{"compound": "Ru(0001) (clean surface)", "system": "reaction C6H13S* → C6H13* + S* at a full inhibitor layer of hexanethiol (bound by HexSH → C6H13S* + ½ H2; 5.7 per nm²), 1.57 nm² cell", "method": "r2SCAN+rVV10", "Bader charge of the reacting Ru atom at the transition state [e]": 0.13, "Bader charge of the reacting C atom at the transition state [e]": -0.15, "Bader charge of the reacting S atom at the transition state [e]": -0.46}